r2SCAN with semicore states predicts that an O atom (bonded to 1 In, 1 Ga and 1 Zn at 1.79 to 2.09 Å) in amorphous In-Ga-Zn oxide (In:Ga:Zn = 1:1:4) (defect-free, quenched sample 4) (remark: such values missed their lab check; a learned potential made the glass) has a C_Q (e²qQ/h) of ¹⁷O of 4.28 MHz.

rev-vdW-DF2 on r2SCAN+rVV10 geometries predicts that one H2 molecule in TiSi₂O₆ (amorphous) (at one cell's limiting aperture, a ring window of 1 Ti, 7 Si and 8 O atoms, centered 1.78 Å from the closest atom of the undeformed glass, nearest contact H–O 2.24 Å) (remark: not checked against measurements; a learned potential made the glass) has a permeation activation energy EP (maximum along the most favorable pathway through the glass, measured from the free gas) of 0.47 eV and an Ea for diffusion (highest transition state on the easiest route through the glass vs. the most stable site) of 0.61 eV.

PBE0-D3(BJ)//ωB97X-D3(BJ) gives gaseous MgO (name: magnesium monoxide) (remark: not checked against measurements) a vertical ionization energy of 7.78 eV, an IE_ad of 7.75 eV, an EA_adiab of 1.66 eV and an anion VDE of 1.68 eV.

r2SCAN+rVV10 predicts that the etch step *Al + *NH2 + HF(g) + HF(g) → *Al-F + HF(g) + NH3(g) (HF turning NH2 into NH3, with a second HF as the proton's relay) on AlN(10-10), with one NH2 on each top Al and one H on each top N (0.93 nm² cell) (remark: the saddle covers only a later part of the step) has a change in outward dipole moment per cell from the initial surface to the transition state of -0.17 e Å.

DD-r2SCAN gives Co on Al's site in zinc-blende AlAs (space group F-43m) (net spin 2 μB at charge 0 and 3 μB at charge -1) a mass-weighted displacement ΔQ between charge states 0 and -1 of 1.40 amu^½ Å and a largest shift in atomic position between the relaxed 0 and -1 charge states of 0.07 Å.

r2SCAN+rVV10//rev-vdW-DF2 gives AlH₂(ads) → AlH(ads) + H(ads) on NiAl(110) with mixed Al/Ni termination (remark: this method puts whole depositions too far uphill) a surface reaction energy ΔE, each adsorbate in its own cell of -0.15 eV.

r²SCAN predicts that an O atom (bonded to 1 Ga and 2 Zn; 2.13 Å from the defect) at interstitial H (charge -1; as a hydroxyl; nearest metals Zn at 2.4 Å, Zn at 2.6 Å, In at 2.8 Å, In at 2.8 Å and In at 2.9 Å) in amorphous InGaZnO4 (remark: not checked against measurements; a learned potential made the glass; it may ionize in a larger cell; metals trap two of the electrons, and in HSE06 such forms are almost never as stable as charge +1; without the cell's charged background, about 0.2 eV higher per unit of positive charge; with the core hole its sign may differ) has an initial-state O 1s core-level binding energy shift relative to the O average in the defect-free film of -0.22 eV and an initial-state oxygen 1s core-electron binding energy minus that of the same atom without the defect of 0.36 eV.

LDA predicts that HfO₂:Ce (Pca2₁, Ce on 18.8% of cation sites) (zero stress, single Hf₂₆Ce₆O₆₄ SQS cell, homogeneous polarization switching with polar and spacer layers interchanged) (remark: not checked against measurements) has an energy of the switched state relative to the initial state, with the dopant sites unchanged of 1.9 meV per formula unit and a spontaneous polarisation along c, taken as half the switched charge of 47.1 μC/cm².

CCSD(T)//ωB97X-D3(BJ) gives Sb⁻ formation from gaseous Sb(SiH₃) by electron attachment with loss of neutral SiH₃ (remark: not checked against measurements) a reaction threshold energy from thermochemistry at 0 K of 1.08 eV.

rev-vdW-DF2//r2SCAN+rVV10 gives the reaction O-H* + Ru(tmm)(CO)3 → O-Ru(CO)3(tmm·H)* (Ru(tmm)(CO)3 = tricarbonyl(trimethylenemethane)ruthenium) at a full inhibitor layer of (dimethylamino)dimethyl(3,3,3-trifluoropropyl)silane (bound by SiMe2(C2H4CF3)(NMe2) + H* → SiC5H10F3* + C2H7N; 0.7 per nm²) on methylated a-SiO₂ (SiOCH model) with 2.8 Si-CH₃ and 1.4 OH per nm² (1.45 nm² supercell) (remark: not checked against measurements; includes a rearrangement of the surface; one patch of a glass that a learned potential made; the slab may have a lower form) a reaction energy to the adsorbed products, relative to the separated reactants of 0.64 eV.

r²SCAN predicts that H in an interstitial position in TaC (space group Fm3̄m) (H at its preferred site, with 1 C in its coordination shell) has a Bader charge on H of -0.22 e and a QTAIM atomic basin volume of H of 2.6 Å^3.

r2SCAN+rVV10 gives wurtzite GaN co-doped with Ca (25% of cation sites) and Ge (25% of cation sites) (no applied stress, one SQS realization with cell contents Ga₂₄Ca₁₂Ge₁₂N₄₈) (remark: the same calculation in HSE06 missed its lab check) a calculated electronic band gap (counting any defect levels) of 1.1 eV.

r2SCAN-D4//ωB97X-D3(BJ) gives the gas-phase ion-pair formation e⁻ + Si(OMe)2(OEt) → Si(OMe)2⁺ + OEt⁻ + e⁻ (remark: not checked against measurements) a reaction threshold energy from thermochemistry at 0 K of 9.64 eV.

B2GP-PLYP-D3(BJ)//ωB97X-D3(BJ) predicts that the gas-phase dissociative electron attachment e⁻ + Si(GeH3)(OMe)3 → Si(GeH3)(OMe)2⁻ + OCH3 (remark: not checked against measurements) has a reaction threshold energy from thermochemistry at 0 K of 3.50 eV.

ωB97M-V//ωB97X-D3(BJ) predicts that the gas-phase ion-pair formation e⁻ + Si(iPr)F3 → Si(iPr)F2⁺ + F⁻ + e⁻ (remark: not checked against measurements) has a reaction threshold energy from thermochemistry at 0 K of 10.97 eV.

PW6B95-D3(BJ)//ωB97X-D3(BJ) gives the gas-phase ligand exchange IrF6 + AlH3 → IrHF5 + AlH2F (remark: not checked against measurements; strong spin-orbit coupling is left out) an enthalpy change of the reaction at 298 K of -199.2 kJ/mol.

HSE06 on r2SCAN geometries predicts that an H atom (neighbours Zn at 1.91 Å (which has 4 O), In at 2.10 Å (5 O), In at 2.10 Å (5 O); nearest O at 2.58 and 2.66 Å) at an O vacancy holding one H (charge +1; as H on metal; the missing O was bonded to 3 In and 1 Zn; nearest metals Zn at 1.9 Å, In at 2.1 Å, In at 2.2 Å, In at 2.4 Å and In at 3.6 Å) in In-Ga-Zn oxide (amorphous, 4:1:1 metal atomic ratio) (remark: such values missed their lab check, which had only other elements; a learned potential made the glass) has a ²H quadrupolar coupling constant (C_Q) of -0.016 MHz and an electric-field-gradient (EFG) asymmetry η of 0.52.

transition-state theory on optB88-vdW//r2SCAN+rVV10 gives the reaction O-H* + Ru(EtCp)(dmpd) → O-Ru(EtCp)* + Hdmpd (Ru(EtCp)(dmpd) = (2,4-dimethylpentadienyl)(ethylcyclopentadienyl)ruthenium) on amorphous Ta₂O₅ with 4.7×10¹⁴ OH/cm² (10 Pa gas pressure, 1.27 nm² cell) (remark: not checked against measurements; one patch of a glass that a learned potential made; the slab has a lower form; with estimated vibrations) an Arrhenius activation energy for product desorption into the gas phase at 250 °C of 1.87 eV and a base-10 logarithm of the product desorption rate constant in s⁻¹ at 250 °C of 1.6.

scalar-relativistic Hartree-Fock predicts that the isolated neutral Mn–Lu diatomic system (lowest state found, referenced to the free atoms) (remark: not checked against measurements) has an E_int at R = 1.3 Å of 36.50 eV, an E_int at R = 1.4 Å of 25.40 eV, an E_int at R = 1.5 Å of 17.78 eV, an E_int at R = 1.6 Å of 12.84 eV, an E_int at R = 1.8 Å of 7.058 eV and an E_int at R = 2 Å of 3.989 eV.

r2SCAN with HSE06 band edges + a polaron self-interaction correction predicts that Ba at the Sc position in ordered Sc₀.₁₂₅Al₀.₈₇₅N (space group Cm) (chemically ordered alloy, growth conditions giving the lowest formation energy, Δμ(Ba) = -0.48 eV, Δμ(Sc) = -3.33 eV with respect to elemental Ba and Sc) (remark: the host itself is unstable; the chemical potentials are unsure; not converged with the cell's size; not checked against measurements) has a defect formation energy ΔHD,q (q = 0, EF = EV) of 4.89 eV.

r²SCAN gives a Ga atom (bonded to 5 O; 3.99 Å from the defect) at interstitial H (charge -1; as H on metal; nearest metals Ga at 1.6 Å, Ga at 2.5 Å, Ga at 2.6 Å, Ga at 2.8 Å and Ga at 3.7 Å) in a-Ga₂O₃ (remark: not checked against measurements; a learned potential made the glass; usually not the lowest form at this charge; includes a lasting rearrangement of the glass; without the cell's charged background, about 0.2 eV higher per unit of positive charge; with the core hole its sign may differ) an initial-state Ga 1s core-level binding energy shift relative to the Ga average in the defect-free film of 0.25 eV and an initial-state gallium 1s core-electron binding energy minus that of the same atom without the defect of 0.13 eV.

r2SCAN+rVV10 gives the reaction MoCl5 → MoCl4* + Cl* at a full inhibitor layer of pyrrole (bound by pyrrole → C4H4N* + ½ H2; 3.9 per nm²), less one molecule per cell, on TiN(100) (clean surface) (1.78 nm² supercell) (remark: not checked against measurements; from a constrained structure, not a true saddle; the inhibitors move aside, over an unknown barrier) a ΔE‡ relative to the separated reactants of -3.05 eV and a transition-state energy difference between the inhibited and uninhibited surfaces (inhibited − uninhibited, each at its best site) of 2.58 eV.

PBEsol ΔSCF on r2SCAN+rVV10 geometries gives a Si atom (in CH3Cl2Si; bonded to C and 2 Cl, and to Rh of the surface) of reacted SiMeCl3 (split into CH3Cl2Si (on Rh) and Cl (on Rh)) on clean Rh(111) (adsorbed at an areal density of 1.01/nm²) (remark: its lab check passed, but had no case like this; other products may be lower) a Si 2p3/2 BE (vs. EF, one-point calibration to experiment) of 100.87 eV.

r2SCAN ΔSCF on r2SCAN+rVV10 geometries predicts that a Cl atom (bonded to Al of the surface; Cl-surface Al 2.12 Å) of reacted SiH2Cl2 (split into SiH2 (on O) and 2 × Cl (on Al)) on bare, unpassivated (0001) surface of the α polymorph of Al₂O₃ (adsorbed at an areal density of 0.73/nm²) (remark: its lab check passed, but had no case like this; other products may be lower) has a binding energy Eb of the chlorine 2p3/2 level with respect to the vacuum level of the surface without adsorbates (calibrated to one measured line) of 203.40 eV.

rev-vdW-DF2 predicts that CH3 adsorbed on Ru(0001) precovered with 1.3 (EtCp) per nm² (1.59 nm² cell) (remark: this method missed its lab check on clean surfaces) has an adsorption energy ΔE_ads (exothermic negative) of -2.33 eV.

HSE06 on r2SCAN geometries gives arsenic-doped SnO₂ (space group P42/mnm) with 4.17% of the tin substituted (1.1×10²¹ dopant atoms/cm³) (periodically repeated neutral dopants, lattice constants fixed at the undoped r2SCAN values, no SOC) (remark: not checked against measurements) a doping-induced energy shift of the bottom level of the split CB edge manifold of -0.437 eV, a Bloch spectral weight of the lowest-lying level of the split CB edge of 90 %, a dopant-induced shift of the second-lowest CBM sublevel of 2.166 eV and a Bloch spectral weight of the next-to-lowest level of the split CB edge of 8 %.

LDA gives ZrO₂:Ti (Pca2₁, Ti on 12.5% of cation sites) ((111) film, +2% biaxial strain, Zr₂₈Ti₄O₆₄ SQS cell, single domain, axis 1 = long axis, axis 3 ∥ P (fluorite reference)) (remark: not checked against measurements) a stress-form piezoelectric constant (e33) of -3.10 C m⁻², a stress-form piezoelectric constant (e31) of -4.68 C m⁻², a stress-form piezoelectric constant (e32) of -3.59 C m⁻², a stress-form piezoelectric constant (e15) of -0.75 C m⁻² and a stress-form piezoelectric constant (e24) of 0.76 C m⁻².

PBEsol on r2SCAN geometries predicts that titanium on an indium site at a coherent twin boundary (CTB) on (111) in InAs (space group F4̄3m) (rotational twin, charge state +1) (remark: not checked against measurements) has a dopant segregation energy at the site closest to the fault plane, taken from the side of the polar fault with the lower dopant energy, negative values meaning segregation is favored of -0.056 eV.

LAK on r2SCAN geometries predicts that a Zn atom (bonded to 4 O; 3.82 Å from the defect) at an O vacancy (charge 0; the missing O was bonded to 2 In, 1 Ga and 1 Zn; nearest metals In at 1.5 Å, In at 1.7 Å, Ga at 2.3 Å, Zn at 2.9 Å and Ga at 3.4 Å) in In-Ga-Zn oxide (amorphous, 3:1:2 metal atomic ratio) (remark: such values missed their lab check; a learned potential made the glass; includes a lasting rearrangement of the glass) has a ⁶⁷Zn NQCC (C_Q) of -21.0 MHz.

scalar-relativistic r2SCAN gives the isolated neutral Tc–Ir diatomic system (sign convention: + for a positive Ir end, state: lowest found) a dipole moment at a separation of 0.8 Å of -2.71 D, a dipole moment at a separation of 0.9 Å of -2.73 D, a dipole moment at a separation of 1 Å of -2.85 D, a dipole moment at a separation of 1.1 Å of -0.99 D, a dipole moment at a separation of 1.2 Å of -0.36 D and a dipole moment at a separation of 1.3 Å of -0.21 D.

RPBE//r2SCAN+rVV10 gives the reaction C6H6N* + H2 → aniline + H* at a full inhibitor layer of aniline (bound by aniline → C6H6N* + ½ H2; 2.0 per nm²) on clean W(110) (1.48 nm² supercell) (remark: r2SCAN+rVV10 missed its lab check on layers' densities and losses) a reaction energy to the adsorbed products, relative to the separated reactants of -0.68 eV, an E(separated products) − E(separated reactants) of -0.15 eV, an energy of the separated products relative to the separated reactants, with surface annealing of -0.23 eV and an E_des of the gaseous product of 0.53 eV.

r2SCAN-D4//PBE0-D3(BJ) gives the gas-phase reaction PH2(nPr) → PH2 + nPr a bond dissociation enthalpy, ΔH_298 of 266.6 kJ/mol.